{"compound": "C5Si4Sn", "space_group": "#160", "system": "at 12 GPa", "method": "GGA-PBE", "unit cell dimension a [angstrom]": 3.133, "lattice parameter c [angstrom]": 38.71, "D_calc [g/cm^3]": 4.408, "average nearest-neighbor distance [angstrom]": 1.877, "shortest C nearest-neighbour distance [angstrom]": 1.819, "longest C bond length in the first coordination shell [angstrom]": 2.035}
{"compound": "Pd2AuIn", "space_group": "Fm-3m", "method": "GGA-PBE", "unit cell dimension a [angstrom]": 6.503, "D_calc [g/cm^3]": 12.67, "average nearest-neighbor distance [angstrom]": 2.816}
{"compound": "AgTaW3", "space_group": "#8", "system": "-1% uniaxial strain along [001]", "method": "r²SCAN", "unit cell dimension a [angstrom]": 13.41, "length of lattice vector b [angstrom]": 4.594, "lattice parameter c [angstrom]": 2.690, "D_calc [g/cm^3]": 16.98, "average nearest-neighbor distance [angstrom]": 2.690, "shortest Ag nearest-neighbour distance [angstrom]": 2.690}
{"compound": "CoPdSe2", "space_group": "#166", "system": "+2.4% biaxial strain in the (0001) plane", "method": "GGA-PBE", "unit cell dimension a [angstrom]": 3.471, "lattice parameter c [angstrom]": 22.15, "D_calc [g/cm^3]": 6.968, "average nearest-neighbor distance [angstrom]": 2.386, "shortest Pd nearest-neighbour distance [angstrom]": 2.414, "longest Pd bond length in the first coordination shell [angstrom]": 2.414}